MgCdBe2Te4 [P3m1, no. 156] was studied in r2SCAN+D3(BJ), where its formation enthalpy equals -0.5 eV per atom.
Within MACE-MPA-0 (machine-learned potential), Ta2MoCoIr2Si3 [Amm2, no. 38] is found to have a formation enthalpy of -0.6 eV per atom.
Within hybrid DFT (HSE06), TiRhPtCu [Pmmm, no. 47] is found to have a formation enthalpy of -0.8 eV per atom.
SrMnAgP [P4/nmm, no. 129] was studied in DFT (r2SCAN), where its formation enthalpy equals -0.6 eV per atom.
Within PET-MAD-S 1.6 (machine-learned potential), InAl4BN6 [Cm] is found to have a formation enthalpy of -1.1 eV per atom.
Within DFT-PBEsol, CdTiN2 [I-42d, no. 122] is found to have a formation enthalpy of -0.8 eV per atom.
Within SevenNet-l3i5 (machine-learned potential), MnPt2 [Pnma] is found to have a formation enthalpy of -0.3 eV per atom.
Within mBEEF, Sn3S4Te2 [P-3m1, no. 164] (remark: doubtful: it includes the strain energy of another functional's geometry) is found to have a formation enthalpy of -0.2 eV per atom.